Computed values

LiPoO₂Br [P2₁/m] by DFT (r2SCAN) => calculated lowest direct bandgap 3.785 eV